Computed values

According to r2SCAN, NaGaH3 (space group P21/c) has an electron effective mass of 0.82 m₀.
At the r2SCAN level, Sr2AlHO3 (space group I4mm) shows an electron effective mass of 1.50 m₀.
According to r2SCAN, BaH2 (space group Pnma) has an electron effective mass of 0.66 m₀.
According to r2SCAN, CuCoSiS4 (space group Imma) has an electron effective mass of 0.78 m₀.
At the r2SCAN+rVV10 level, Cs2PaIBr5 (space group I4mm) shows an electron effective mass of 21.00 m₀.
According to r2SCAN, CaAl2O(BO3)2 (space group R32) has an electron effective mass of 0.55 m₀.
At the r2SCAN level, Ag3SF (space group P2_1/c) shows an electron effective mass of 0.68 m₀.
At the r2SCAN level, MnCr2Se3S (space group Cm) shows an electron effective mass of 1.00 m₀.
According to r2SCAN+rVV10, NiSc7I12 (space group R-3) has an electron effective mass of 1.60 m₀.
According to r2SCAN+rVV10, HfGeS3 (space group Pnma) has an electron effective mass of 0.62 m₀.
At the r2SCAN level, AgPu2O8 (space group C2/m) shows an electron effective mass of 1.30 m₀.
At the r2SCAN+rVV10 level, K2CuGeBr5 (space group Cmc21) shows an electron effective mass of 0.68 m₀.
According to r2SCAN+rVV10, C15H14F3N3O3 (space group P-1) has an electron effective mass of 9.30 m₀.
According to r2SCAN+rVV10, C8H11ClN4S (space group P-1) has an electron effective mass of 9.60 m₀.
According to r2SCAN, Cd2(OH)3Cl (space group Pnma) has an electron effective mass of 0.38 m₀.
At the r2SCAN+rVV10 level, Rb2NaCuCl6 (space group Fm-3m) shows an electron effective mass of 1.50 m₀.
At the r2SCAN+rVV10 level, CsRb2BAs2 (space group C2/c) shows an electron effective mass of 0.49 m₀.
According to r2SCAN+U, Mg14ZnVO16 (space group Pmmm) has an electron effective mass of 0.39 m₀.
According to r2SCAN+rVV10, Rb3Cu2Cl7 (space group Ccce) has an electron effective mass of 3.70 m₀.
At the r2SCAN+rVV10 level, Cr2(NH3)6(NH2)3I3 (space group P6_3/mmc) shows an electron effective mass of 4.80 m₀.
According to r2SCAN+rVV10, Ca2MnSe3 (space group Cmcm) has an electron effective mass of 0.65 m₀.
According to r2SCAN, BiSc3(BO3)4 (space group R32) has an electron effective mass of 1.80 m₀.
At the r2SCAN level, ordered CaZr0.5Ti0.5O3 (space group P2_1/c) shows an electron effective mass of 1.20 m₀.
At the r2SCAN level, Mg5(BO3)3F (space group Pnma) shows an electron effective mass of 0.48 m₀.